DFT results

Formula & Symmetry & Case & Method & Remark & Result \\
\hline
(10-11) Sr$_2$InGe$_3$ surface & #156 & - & r2SCAN & - & surface energy per unit area 0.6 J/m^2 \\
CsGaS$_2$-mC16 & - & - & r2SCAN+rVV10, averaged at 300 K & - & average hole effective mass 2.74 mₑ \\
Rh$_3$SnB & #221 & rich: B & r2SCAN & - & surface formation energy of the most favourable termination of the easiest face at the B-rich extreme 1.21 J/m^2; WF of the energetically favored termination of the easiest-to-form face at the B-rich end of the chemical potential range 4.71 eV \\
(110) Ta$_3$Os$_2$ surface & #139 & - & r2SCAN & - & electron work function 4.6 eV \\
Ni$_{15}$ZnSi$_{24}$ & #156 & - & r2SCAN & - & ΔE$_f$ -0.3 eV/atom \\
FeGa31Sb24As8 & Cm & - & r2SCAN+rVV10 & - & K$_0$ 60 GPa \\
Sm3Pd7Ga4 & Immm & - & r2SCAN & 4f levels left out & calculated band gap 0.0 eV \\
3R-NbS2 & R3m & - & r2SCAN+rVV10 & - & energy cost of exfoliation per unit area (ΔE$_{exf}$) 22.7 meV/Å^2; exfoliation energy excluding the vdW contribution 4.71 meV/Å^2 \\